First-principles data

Q: What does HSE06 give for near-interfacial V_O defect with one N atom added, a-La2O3 on a-SiO2 (in the amorphous La2O3, 1.8 Å away from interface 1) (remark: one site in one model; includes a wider rearrangement of the stack; this method missed its lab check)?
A: The +1/-1 CTL referenced to the VBM of amorphous La2O3 is 2.53 eV.